Q: What does LAK ΔSCF on r2SCAN geometries give for an In atom (with a share of the trapped electrons; neighbours O at 2.21, 2.26, 2.27 and 2.44 Å; nearest metal Zn at 2.73 Å; 2.05 Å from the defect) at an O vacancy (charge 0; the missing O was bonded to 2 In and 1 Zn; nearest metals Zn at 1.7 Å, In at 2.1 Å, In at 2.5 Å, Zn at 2.7 Å and In at 3.0 Å) in a-InZnO (In:Zn = 5:1) (remark: not checked against measurements; a learned potential made the glass; it may ionize in a larger cell)?
A: The core-level In 3d binding-energy shift (relative to its element's mean in the defect-free film) is -0.45 eV.

Task: estimate the r2SCAN ΔSCF on HSE06 geometries result for an In atom (bonded to 4 O at 2.00 to 2.47 Å and 1 N at 2.15 Å; bonded to the added N; 0.1 Å into the amorphous SiO2 from the interface) at an O vacancy with added N (charge 0; spin moment 1 μB; 1.3 Å into the amorphous InGaZnO4 from the interface) in a stack of a-SiO2/a-InGaZnO4 stack (remark: atoms' shifts narrowly missed their lab check; one small model of the interface; the mean of any spin-split line; includes this model's interface dipole).
Answer: core-level In 3d binding-energy shift (relative to the mean line inside the amorphous InGaZnO4 without the defect) -0.04 eV

Q: What does LAK ΔSCF on r2SCAN geometries give for the metal atom (of those within 4 Å) whose 1s level changes most at interstitial H (charge +1) in a-InZnO (In:Zn = 1:1) (remark: not checked against measurements; a learned potential made the glass; without the cell's charged background, about 0.2 eV higher per unit of positive charge; some sites include a lasting rearrangement of the glass)?
A: The core-level In 3d binding-energy shift (relative to its element's mean in the defect-free film, mean over 14 sites where that is In) is 0.23 eV, the core-level In 3d binding-energy shift (relative to its element's mean in the defect-free film, lowest of 14 sites where that is In) is 0.00 eV, the core-level In 3d binding-energy shift (relative to its element's mean in the defect-free film, highest of 14 sites where that is In) is 0.49 eV, the core-level In 3d binding-energy shift (relative to its element's mean in the defect-free film, mean over the 5 sites where it's bonded to 5 O) is 0.18 eV and the core-level In 3d binding-energy shift (relative to its element's mean in the defect-free film, mean over the 8 sites where it's bonded to 6 O) is 0.23 eV.

Task: estimate the r2SCAN ΔSCF result for an In atom (neighbours O at 2.06, 2.08, 2.10, 2.16 and 2.32 Å; nearest metal In at 3.22 Å) in a-InGaO (In:Ga = 3:1) (defect-free, melt-quenched sample 6) (remark: not checked against measurements; a learned potential made the glass).
Answer: core-level In 3d binding-energy shift (relative to its element's mean in the defect-free film) -0.21 eV